Computed values

[r2SCAN+rVV10] Al/Ta(110) (single adatom), unreacted with the surface (remark: this method missed its lab check): binding energy against the free atom (positive if bound) = 3.97 eV
[r2SCAN+rVV10] a single Cu adatom on Si0.5Ge0.5(100)-(2×1), with one H on each dimer atom, unreacted with the surface (remark: this method missed its lab check; an atom lies within the surface): binding energy against the free atom (positive if bound) = 2.14 eV